Calculated properties

| compound | space group | system | functional | remark | result |
|---|---|---|---|---|---|
| bixbyite In2O3 | Ia-3 | Si_i, charge +4, no free-carrier scattering, 1e20 defects/cm³ | PBEsol (partly with r²SCAN force constants) + T-matrix and Boltzmann transport | the same calculation in r2SCAN missed its lab check on dopants that give free carriers; the defect's scattering is probably a little low | mean phonon-defect scattering rate from the force-constant change alone (0.5 THz) 0.40 ns⁻¹; mean phonon-defect scattering rate from the force-constant change alone (1 THz) 8.5 ns⁻¹; mean phonon-defect scattering rate from the force-constant change alone (1.5 THz) 63 ns⁻¹; mean phonon-defect scattering rate from the force-constant change alone (2 THz) 120 ns⁻¹; mean phonon-defect scattering rate from the force-constant change alone (3 THz) 170 ns⁻¹; mean phonon-defect scattering rate from the force-constant change alone (4 THz) 150 ns⁻¹ |
| m-HfO2 | - | Mn_Hf, charge -2, 5 unpaired electrons, no free-carrier scattering, 1e20 defects/cm³ | r²SCAN + T-matrix and Boltzmann transport | this method missed its lab check on dopants that give free carriers; the defect's scattering is probably a little low; leaves out scattering by the defect's spin or reorientation; the host's anharmonic force constants fit less well than usual | mean phonon-defect scattering rate from the force-constant change alone (1.5 THz) 3.8 ns⁻¹; mean phonon-defect scattering rate from the force-constant change alone (2 THz) 21 ns⁻¹; mean phonon-defect scattering rate from the force-constant change alone (3 THz) 80 ns⁻¹; mean phonon-defect scattering rate from the force-constant change alone (4 THz) 61 ns⁻¹; mean phonon-defect scattering rate from the force-constant change alone (6 THz) 82 ns⁻¹; mean phonon-defect scattering rate from the force-constant change alone (8 THz) 87 ns⁻¹ |
| zinc-blende GaAs | F-43m | Ni on Ga's site, neutral, 3 unpaired electrons, 1e20 defects/cm³ | r²SCAN + T-matrix and Boltzmann transport | this method missed its lab check; leaves out scattering by the defect's spin or reorientation | mean phonon-defect scattering rate from the force-constant change alone (0.5 THz) 0.017 ns⁻¹; mean phonon-defect scattering rate from the force-constant change alone (1 THz) 0.29 ns⁻¹; mean phonon-defect scattering rate from the force-constant change alone (1.5 THz) 1.5 ns⁻¹; mean phonon-defect scattering rate from the force-constant change alone (2 THz) 5.8 ns⁻¹; mean phonon-defect scattering rate from the force-constant change alone (3 THz) 19 ns⁻¹; mean phonon-defect scattering rate from the force-constant change alone (4 THz) 6.2 ns⁻¹ |
| beta-Ga2O3 | - | Si_i, charge +4, no free-carrier scattering, 1e20 defects/cm³ | PBEsol (partly with r²SCAN force constants) + T-matrix and Boltzmann transport | the same calculation in r2SCAN missed its lab check on dopants that give free carriers; the defect's scattering is probably a little low; rough, as a distortion around the defect is nearly unstable | mean phonon-defect scattering rate from the force-constant change alone (1.5 THz) 170 ns⁻¹; mean phonon-defect scattering rate from the force-constant change alone (2 THz) 200 ns⁻¹; mean phonon-defect scattering rate from the force-constant change alone (3 THz) 290 ns⁻¹; mean phonon-defect scattering rate from the force-constant change alone (4 THz) 220 ns⁻¹; mean phonon-defect scattering rate from the force-constant change alone (6 THz) 240 ns⁻¹ |
| diamond (C) | - | substitutional Er atom, N$_{defect}$ = 1e20 cm^-3, charge state +1, free-carrier scattering omitted | r²SCAN + T-matrix and Boltzmann transport | this method missed its lab check on dopants that give free carriers; rough, as its electronic state depends on the k-points; its structure depends on the supercell's size | mean phonon-defect scattering rate from the force-constant change alone (4 THz) 9.0 ns⁻¹; mean phonon-defect scattering rate from the force-constant change alone (6 THz) 130 ns⁻¹; mean phonon-defect scattering rate from the force-constant change alone (8 THz) 500 ns⁻¹; mean phonon-defect scattering rate from the force-constant change alone (12 THz) 180 ns⁻¹; mean phonon-defect scattering rate from the force-constant change alone (16 THz) 220 ns⁻¹; mean phonon-defect scattering rate from the force-constant change alone (24 THz) 160 ns⁻¹ |
| rutile SnO2 | - | Co_Sn, neutral, 1 unpaired electron, 1e20 defects/cm³ | r²SCAN + T-matrix and Boltzmann transport | this method missed its lab check; leaves out scattering by the defect's spin or reorientation | mean phonon-defect scattering rate from the force-constant change alone (1.5 THz) 0.25 ns⁻¹; mean phonon-defect scattering rate from the force-constant change alone (2 THz) 0.88 ns⁻¹; mean phonon-defect scattering rate from the force-constant change alone (3 THz) 16 ns⁻¹; mean phonon-defect scattering rate from the force-constant change alone (4 THz) 47 ns⁻¹; mean phonon-defect scattering rate from the force-constant change alone (6 THz) 49 ns⁻¹; mean phonon-defect scattering rate from the force-constant change alone (8 THz) 83 ns⁻¹ |
| 3C-SiC | F-43m | Ga on C's site, charge +1, 2 unpaired electrons, no free-carrier scattering, 1e20 defects/cm³ | r²SCAN + T-matrix and Boltzmann transport | this method missed its lab check on dopants that give free carriers; the defect's scattering is probably a little low; leaves out scattering by the defect's spin or reorientation; rough, as its electronic state depends on the k-points | mean phonon-defect scattering rate from the force-constant change alone (2 THz) 1.2 ns⁻¹; mean phonon-defect scattering rate from the force-constant change alone (3 THz) 9.2 ns⁻¹; mean phonon-defect scattering rate from the force-constant change alone (4 THz) 60 ns⁻¹; mean phonon-defect scattering rate from the force-constant change alone (6 THz) 280 ns⁻¹; mean phonon-defect scattering rate from the force-constant change alone (8 THz) 250 ns⁻¹; mean phonon-defect scattering rate from the force-constant change alone (12 THz) 130 ns⁻¹ |
| α-Al2O3 | - | N_i, charge +3, no free-carrier scattering, 1e20 defects/cm³ | HSE06 (partly with r²SCAN force constants) + T-matrix and Boltzmann transport | the same calculation in r2SCAN missed its lab check on dopants that give free carriers; the defect's scattering is probably a little low | mean phonon-defect scattering rate from the force-constant change alone (2 THz) 2.0 ns⁻¹; mean phonon-defect scattering rate from the force-constant change alone (3 THz) 11 ns⁻¹; mean phonon-defect scattering rate from the force-constant change alone (4 THz) 44 ns⁻¹; mean phonon-defect scattering rate from the force-constant change alone (6 THz) 300 ns⁻¹; mean phonon-defect scattering rate from the force-constant change alone (8 THz) 270 ns⁻¹; mean phonon-defect scattering rate from the force-constant change alone (12 THz) 250 ns⁻¹ |
| ZnInGaO4 | R3m | Re_In, ordered model, charge +1, 3 unpaired electrons, no free-carrier scattering, 1e20 defects/cm³ | PBEsol (partly with r²SCAN force constants) + T-matrix and Boltzmann transport | the same calculation in r2SCAN missed its lab check on dopants that give free carriers; the defect's scattering is probably a little low; leaves out scattering by the defect's spin or reorientation; the real, disordered material conducts heat much less well | mean phonon-defect scattering rate from the force-constant change alone (0.5 THz) 0.0043 ns⁻¹; mean phonon-defect scattering rate from the force-constant change alone (1 THz) 0.067 ns⁻¹; mean phonon-defect scattering rate from the force-constant change alone (1.5 THz) 0.41 ns⁻¹; mean phonon-defect scattering rate from the force-constant change alone (2 THz) 2.4 ns⁻¹; mean phonon-defect scattering rate from the force-constant change alone (3 THz) 26 ns⁻¹; mean phonon-defect scattering rate from the force-constant change alone (4 THz) 32 ns⁻¹ |